[r²SCAN] Ca2Au3Al4Ge2 (space group Cmmm, #65): wavelength (dip in reflectance) = 520 nm, reflectance (dip in reflectance) = 35 %
[r²SCAN] CaY3Ru2 (space group P4/mmm): wavelength (dip in reflectance) = 410 nm, reflectance (dip in reflectance) = 35 %
[r²SCAN] RbOs2O6 (space group Fd-3m, #227): wavelength (dip in reflectance) = 520 nm, reflectance (dip in reflectance) = 12 %
[r²SCAN] La2Rh2PtSi3 (space group Amm2, #38): wavelength (dip in reflectance) = 480 nm, reflectance (dip in reflectance) = 38 %
[r²SCAN] HfPd4Zn3 (space group Pmma): wavelength (dip in reflectance) = 520 nm, reflectance (dip in reflectance) = 43 %
[r²SCAN] AgAuAl (space group P-6m2, #187): wavelength (dip in reflectance) = 720 nm, reflectance (dip in reflectance) = 63 %
[r²SCAN] Hf3Ir2Ga3 (space group P-62m, #189): wavelength (dip in reflectance) = 400 nm, reflectance (dip in reflectance) = 48 %
[r²SCAN] YPd4Ag (space group F-43m, #216): wavelength (dip in reflectance) = 540 nm, reflectance (dip in reflectance) = 56 %
[r²SCAN] CrNiIr2 (space group I4/mmm, #139): wavelength (dip in reflectance) = 580 nm, reflectance (dip in reflectance) = 62 %
[r²SCAN] LaCuGa (space group C2/m, #12): wavelength (dip in reflectance) = 670 nm, reflectance (dip in reflectance) = 52 %
[r2SCAN+rVV10] Ba3Pt (space group Cmcm, #63): wavelength (dip in reflectance) = 430 nm, reflectance (dip in reflectance) = 28 %
[r²SCAN] Hf2CoNi (space group P4/mmm, #123): wavelength (dip in reflectance) = 450 nm, reflectance (dip in reflectance) = 41 %
[r²SCAN] Y2AgZn3Al4 (space group P-4m2, #115): wavelength (dip in reflectance) = 410 nm, reflectance (dip in reflectance) = 53 %
[r²SCAN] ScIrAl (space group Pnma, #62): wavelength (dip in reflectance) = 580 nm, reflectance (dip in reflectance) = 49 %
[r²SCAN] RuAl5 (space group I4/mcm, #140): wavelength (dip in reflectance) = 420 nm, reflectance (dip in reflectance) = 47 %
[r²SCAN] La2NiAu (space group Pmc21, #26): wavelength (dip in reflectance) = 480 nm, reflectance (dip in reflectance) = 51 %